Within r²SCAN+rVV10 shifted to the HSE06 gap, Rb2SrCeBr8 (space group P2/m, no. 10) is found to have a computed onset above band gap of 0.15 eV, an onset of direct absorption at 10 per μm of 2.28 eV, a direct absorption at 589 nm of 2.5 per μm and an efficiency of an ideal solar cell 0.5 μm thick by direct absorption of 19.6 %.
TeSe2 (space group C2) was studied in r²SCAN+rVV10, where its volume equals 28.8 Å³/atom.
Within DFT-r2SCAN, YSc(AsO4)2 (space group I-4m2, no. 119) is found to have an electrons per atom (filled shells, Y 4d) of 1.1, a band centre from the valence band top (filled shells, Y 4d) of -2.77 eV, an electrons per atom (filled shells, Sc 3d) of 1.1, a band centre from the valence band top (filled shells, Sc 3d) of -2.61 eV, an electrons per atom (filled shells, As 4s) of 0.5 and a band centre from the valence band top (filled shells, As 4s) of -7.98 eV.
C10H10F6N2PPd (space group P-1, no. 2) was studied in r²SCAN+rVV10, where its electrons per atom (filled shells, C 2p) equals 2.8, its band centre from the valence band top (filled shells, C 2p) equals -5.52 eV, its electrons per atom (filled shells, P 3p) equals 0.8, its band centre from the valence band top (filled shells, P 3p) equals -8.58 eV, its electrons per atom (filled shells, F 2p) equals 5.6 and its band centre from the valence band top (filled shells, F 2p) equals -5.45 eV.